First-principles data

CuMnTe₄ (P2/m, No. 10) | r2SCAN+rVV10 | lowest energy change on exchanging the positions of two dissimilar atoms: 0.45 eV
WRu₃ (P6₃/mmc, No. 194) | r²SCAN | lowest energy change on exchanging the positions of two dissimilar atoms: 0.25 eV
K2Re3S6 (C2/c) | r2SCAN+rVV10 | lowest energy change on exchanging the positions of two dissimilar atoms: 6.88 eV
Ti5Si3 (P63/mcm) | r²SCAN | lowest energy change on exchanging the positions of two dissimilar atoms: 4.47 eV
Mn₄FeGe₃ (P6₃22, No. 182), elements: metals | r²SCAN | lowest energy change on exchanging the positions of two dissimilar atoms: 0.07 eV
NiSn (P63/mmc) | r²SCAN | lowest energy change on exchanging the positions of two dissimilar atoms: 3.66 eV
thiospinel CoRh₂S₄ (Fd3̄m, No. 227), elements: metals | r2SCANh | lowest energy change on exchanging the positions of two dissimilar atoms: 1.52 eV
MnZn₈ (I4/mmm, No. 139) | r²SCAN | lowest energy change on exchanging the positions of two dissimilar atoms: 0.02 eV